Computed values

Compound  Space group  Method  Remark  Result  observed
ordered Sn0.5Ge0.5O2  #13  DFT-HSE06  -  calculated least direct gap 3.53 eV  -
NbN/HfO2/SiO2 heterostructure (t_HfO2 = 1.4 nm, t_SiO2 = 0.8 nm) containing 3 O-plane N, 4 contact-plane W and 4 second-plane C  -  VASP (PBE)  -  threshold voltage 0.0743 V; log10 of the gate leakage -1.78 A/cm²; channel charge 9.66 10¹²/cm²; effective work function 4.28 eV  -
Cs3I2  #166  vdW-DF3-opt2  -  net moment 0.00 μB/atom  -
CaPd3  #194  DFT-r2SCAN  -  density 8.62 g/cm³; cohesive energy 4.08 eV/atom; states at Fermi level 0.85 per eV per atom  -
Cu on B in LEV-type silica with 4 Ge  -  Ours   (rVV10)  -  binding of N2 94.5 kJ/mol; binding of CO2 39.3 kJ/mol; density 1.89 g/cm³; largest sphere that passes 2.8 Å  -
ordered Rb0.375K0.625NbN2  #2  DFT-r2SCAN  -  volume 18.5 Å³/atom  -
InTiSBr5  #10  r²SCAN+rVV10  -  net moment 0.00 μB/atom  -
CaHfIr2  Cmcm  r²SCAN+rVV10  -  net moment 0.00 μB/atom  -
LaPd2In  #194  DFT-r2SCAN  -  net moment 0.00 μB/atom  -
MgNi4As2(211) slab  #136  RPBE  -  adsorption energy of H by RPBE -0.46 eV; adsorption energy of CH3 by RPBE 0.80 eV; adsorption energy of H less that of CH3 by RPBE -1.26 eV  -
PtPb2  #140  DFT-r2SCAN  -  density 14.15 g/cm³; energy above competing phases 61 meV/atom; cohesive energy 3.94 eV/atom; states at Fermi level 0.48 per eV per atom  -
Zn-doped (10^19.2 cm⁻³) GaSb alloyed with 20% GaAs and grown at 680 °C with an anion share of 0.42  -  Ours   (r²SCAN)  an upper limit  log10 of the compensating charge per cm³ 12  -
C49 zirconium disilicide(010) slab  -  r²SCAN+rVV10  -  work function 4.28 eV  ZrSi2 (Cmcm): work function 4.1 eV
Ca on 3-plane ZnSe on InP(110)  -  Ours   (PBE)  -  electron barrier 0.210 eV; log10 of the density of mid-gap states 12.51 per eV and cm²; work of separation 0.695 J/m²  -
CaSbO2I  #11  DD-r²SCANH with spin-orbit coupling  -  calculated band gap 4.21 eV  -
Si: silicon with 1 C and 4 O added, structure 88f751  -  Ours   (PBEsol)  -  energy from the start -3.77 eV  -